Calculated properties

Mo$_3$Pt$_2$ in P6$_3$/mmc by PBEsol => atomic volume 18 Å3/atom
Ni7PtSn8 in P-3m1 by HSE06 => atomic volume 17 Å3/atom
In$_2$AlPAs$_2$ in Imm2 by HSE06 => calculated minimum direct band gap 1.213 eV
CaAg$_2$Si$_2$ in I4/mmm, (100) biaxial strain, ε$_∥$ = +2.4%, ε$_⊥$ = 0 by r²SCAN+rVV10 => density of electronic states g(E) within roughly 0.2 eV on either side of the Fermi level 0.281 states/eV per atom, total energy per atom referenced to zero strain 13.87 meV atom⁻¹, mean in-plane stress σ$_∥$ (positive = tensile) 4.580 GPa
Pb$_4$SrTe$_5$ in R$\bar{3}$m, -1.6% (0001) biaxial strain by HSE06 => calculated minimum direct band gap 1.477 eV
Y$_2$Ga$_4$ScAlN$_8$ in Amm2, uniaxial strain ε = -3% along [001] by revTPSS => absorption edge at α = 10 μm⁻¹ 3.087 eV, reflectance (589 nm) 24.18 %, RI at 589 nm 2.931, extinction coefficient κ (λ = 589 nm) 0.108, RI at 193 nm 2.043, extinction coefficient κ (λ = 193 nm) 1.920
NbTe2 in Fmm2 by PBEsol+DMFT => maximum PM-phase persistent d-shell moment 0.289 μ_B, largest instantaneous d-shell moment m$_{inst}$ 1.760 μ_B, quasiparticle mass enhancement 1.189
WIrCu in I4mm by PET-OMat-S (machine-learned potential) (remark: without LO-TO splitting) => top zone-centre optical mode 223 cm⁻¹